Computed values

At the B3LYP-D4/C-PCM with no outer waters level, aqueous [Sb(C6H4O7)(H2O)2]⁻ (roughly square pyramidal, singlet, ligand bound by 1 alcohol O and 2 carboxyl O; ligand, in any protonation state: citrate) shows a Sb–O bond length to the ligand's alcohol group of 2.003 Å, a d_min(Sb–O_carboxyl) of 2.135 Å, a longest bond distance between Sb and a carboxyl O of the ligand of 2.186 Å, a shortest antimony–water bond length of 2.452 Å and a longest Sb–O(aqua) distance of 2.511 Å.